Simulation summary

| Crystal | Symmetry | System | Functional | Remark | Result |
|---|---|---|---|---|---|
| amorphous InGaZnO4 (cooled at 270 K/ps) | - | In atom (bonded to 5 O at 2.03 to 2.27 Å), defect-free, quenched sample 6 | DFT-r2SCAN | such values missed their lab check, which had only other elements; a learned potential made the glass | quadrupole coupling C_Q of ¹¹⁵In -238 MHz; field-gradient asymmetry η 0.29 |
| the reaction CH2CHCHCO* + O* → CHCHCHCO* + OH* on Ru(0001) | - | - | optB88-vdW//rev-vdW-DF2 | the same calculation in rev-vdW-DF2 missed its lab check | activation barrier from the separately adsorbed reactants 1.80 eV |
| rhombohedral LaAlO3 | R-3c | vacancy of O, in its lowest form at each charge | DD-r2SCAN | rough, as the host's stress is far from linear; the supercell may bias an open shell's anisotropy; not checked against measurements | lowest principal value of the elastic dipole (positive if it expands the crystal) (charge +1, Fermi level at the valence band top) -3.3 eV; middle principal value of the elastic dipole (positive if it expands the crystal) (charge +1, Fermi level at the valence band top) 0.1 eV; highest principal value of the elastic dipole (positive if it expands the crystal) (charge +1, Fermi level at the valence band top) 0.4 eV |
| Cl substituting for Se in free-standing monolayer InSe | - | - | rev-vdW-DF2 | a shallow level, mostly set by the cell's size; depends on the cell's size; such values missed their lab check | transition level above valence band (+1/0) 1.09 eV; transition level below conduction band (+1/0) 0.37 eV; transition level relative to the vacuum level (+1/0) -5.07 eV |
| SnS-structured monolayer GeSe | - | at -4% biaxial strain, uniform polarization reversal at fixed lattice, s is the path length over all atoms | r2SCAN+rVV10 | not checked against measurements; the gap closes away from the polar form, so it's sensitive to the k-mesh | energy relative to the start at s = 0.14 Å 30.7 meV per 4-atom cell; energy relative to the start at s = 0.32 Å 188.1 meV per 4-atom cell; energy relative to the start at s = 0.49 Å 276.1 meV per 4-atom cell; energy relative to the start at s = 0.65 Å 235.1 meV per 4-atom cell; energy relative to the start at s = 0.86 Å 215.1 meV per 4-atom cell |
| beta-silicon carbide | - | silicon vacancy, 3C polytype, charge -1, spin 3/2, about Td symmetry, nucleus: Si with 4 C at 1.83 to 1.91 Å, 1.83 Å from the atom with the most spin, mean of 12 alike | DD-PBE0 on HSE06 geometries | - | net spin on the atom (in its Voronoi cell) 0.009 electrons |
| Co(C2H4) on the (0001) surface of cobalt | - | - | r2SCAN+rVV10//rev-vdW-DF2 | the same calculation in rev-vdW-DF2 missed its lab check | formation energy (against Co(s), CH4(g) and H2(g)) 2.19 eV |
| zinc oxide (ZnO) | - | tellurium substituting for oxygen, charge 0, atom: Zn with 3 O at 1.96 Å and 1 Te at 2.47 Å, 2.5 Å from the defect | r2SCAN ΔSCF | such values missed their lab check, which had only other elements | core-level Zn 2p binding-energy shift (relative to the perfect crystal) 0.23 eV; initial-state part of the Zn 2p shift (relative to the perfect crystal) 0.71 eV; final-state (screening) part of the Zn 2p shift (relative to the perfect crystal) -0.48 eV |
| amorphous gallium-zinc oxide (1:2 Ga:Zn) | - | O atom (neighbours Ga at 1.82 Å (which has 3 O), Zn at 1.95 Å (5 O), Zn at 1.96 Å (4 O); 3.78 Å from the defect) at interstitial H (charge 0; as a hydroxyl; nearest metals Ga at 2.4 Å, Zn at 2.5 Å, Ga at 2.6 Å, Zn at 2.7 Å and Zn at 2.8 Å) | LAK on r2SCAN geometries | not checked against measurements; a learned potential made the glass; this form is never the stable one in HSE06 | isotropic ¹⁷O hyperfine coupling -73.0 MHz; principal ¹⁷O hyperfine value (smallest in size) -60.0 MHz; principal ¹⁷O hyperfine value (middle in size) -60.0 MHz; principal ¹⁷O hyperfine value (largest in size) -100 MHz |
| Al2O3-on-GaN heterostructure with (0001) substrate orientation | - | O atom (bonded to 3 Al at 1.74 to 1.88 Å; 2.7 Å from the defect's centre; 2.9 Å into the amorphous Al2O3 from the interface at the Ga face (0001) of GaN) at an O vacancy (charge 0; 4.8 Å into the amorphous Al2O3 from the interface at the Ga face (0001) of GaN) in a stack | r2SCAN ΔSCF on HSE06 geometries | atoms' shifts narrowly missed their lab check; one small model of the interface; the glass has partly ordered | core-level O 1s binding-energy shift (relative to the same atom without the defect) -0.28 eV |
| amorphous In-Ga-Zn-O (In:Ga:Zn = 4:2:3) | - | Ga atom (bonded to 5 O; 3.86 Å from the defect) at interstitial H (charge -1; as H on metal; nearest metals In at 1.8 Å, Ga at 2.3 Å, Ga at 2.7 Å, Zn at 2.8 Å and Zn at 3.0 Å) | DFT-r2SCAN | such values missed their lab check; a learned potential made the glass; usually not the lowest form at this charge | quadrupole coupling C_Q of ⁷¹Ga 10.1 MHz; field-gradient asymmetry η 0.76 |
| rhodium silicide (RhSi) | #62 | rhodium self-interstitial | PBEsol + transition-state theory with r2SCAN vibrations | the same calculation in r2SCAN missed its lab check on diffusion in compounds | log10 of the defect's own diffusion coefficient in cm²/s at 300 °C (along b) -11.0 |
| trimethylchlorosilane (TMCS) on a bare (110)-oriented RuAl substrate | - | 1.00 intact molecules per nm² | r2SCAN+rVV10 | this method missed its lab check; at best metastable, as a reacted form is lower in r2SCAN+rVV10 | adsorption energy (negative if bound) -0.89 eV |
| Si3N4 on polar-face Al0.25Ga0.75N | - | N atom (bonded to 3 Si at 1.73 to 1.86 Å; 3.0 Å from the defect's centre; 3.9 Å into the amorphous Si3N4 from the interface at the N face (000-1) of Al0.25Ga0.75N) at an N vacancy (charge +3; 1.8 Å into the amorphous Si3N4 from the interface at the N face (000-1) of Al0.25Ga0.75N) in a stack | DFT-HSE06 | one small model of the interface | intrinsic-atomic-orbital (IAO) charge of N (ground state) -1.03 e |
| diffusion of the As interstitial or interstitialcy along the Σ5 (001) twist grain boundary in diamond-cubic Si | - | q = 0 | DD-PBE0 | not checked against measurements | segregation energy from the same defect in bulk Si (negative if bound) -1.96 eV |
| fcc Ir(111) with 12.7 nm⁻² of O, randomly deposited and then annealed | - | sample-averaged (N = 2), 102 Å² surface area per cell | PBEsol + Boltzmann transport | the same calculation in r2SCAN missed its lab check; some of the deposited atoms didn't stay | diffuseness 1 - p of electron scattering (share of drift momentum lost, 0 if specular) 0.907; added resistivity times thickness per surface of a thick film 5.33 μΩ cm nm |